| Formula | Symmetry | System | Method | Remark | Result |
|---|---|---|---|---|---|
| AlB3N4 | P63mc | - | r²SCAN | - | V/N 7.0 Å^3/atom |
| ordered Sn0.5Ge0.5Te | R3m, No. 160 | carbon incorporated on the germanium sublattice (site 1 of 2), 1 out of 8 | HSE | - | calculated largest gap near EF 0.344 eV; calculated HOMO-LUMO gap 0.344 eV |
| Sn3Ge2SiN8 | Pm | V substituting for Sn (site 3 of 3), 1 in 9 | GGA-PBE | - | cell length a 8.426 Å; lattice parameter b 3.225 Å; c-axis lattice parameter 8.426 Å; average distance from the impurity site to the 4 nearest atoms 1.880 Å; relative change in volume per atom -0.839 % |
| ZnMg6O7 | C2/m, No. 12 | neutral magnesium vacancy (site 2 of 3), 42 atoms/cell | GGA-PBEsol | - | total spin moment per cell 1.977 μB; largest on-site spin moment 0.188 μB |
| A-type Y2O3 | P-3m1 | N substituting for O (6-fold site), under +1% of biaxial strain in the (0001) plane, 1 in 18 | SevenNet-0+D3(BJ) (machine-learned potential) | - | energy of substitution 4.62 eV |
| GaCuPCl(11-20) | R3m, No. 160 | t_film = 7.7 Å | r²SCAN | - | conduction band minimum below the vacuum level 3.56 eV |
| bismuth telluride chloride (BiTeCl) | P6_3mc, No. 186 | sheet, 3-layer | PW91 | doubtful | conduction band minimum below the vacuum level 6.63 eV |
| SnSSe | - | sheet | GGA-PBEsol | - | calculated largest gap near EF 0.860 eV; calculated HOMO-LUMO gap 0.860 eV |
| MnFeCo | P3m1 | - | GGA-PBEsol | - | net magnetization 0.05 μ_B/atom |
| ordered Mg0.5Zn0.5O | P3m1, No. 156 | neutral zinc vacancy (site 1 of 2), 32 atoms/cell | GGA-PBE | - | mean outward relaxation of the nearest neighbours around the defect 0.200 Å; maximum host-atom displacement 0.325 Å |
| Ag2Ti2SiGe | Pmn21 | neutral Ti-on-Ag antisite (next to 2 Ag, 3 Ge, 1 Si and 6 Ti), 24-atom cell, from the pure elements | r²SCAN | - | energy of formation -1.31 eV |
| KRb5F6 | C2/m | - | r²SCAN | doubtful | direction-averaged hole mass mh (harmonic mean) 3.003 m0 |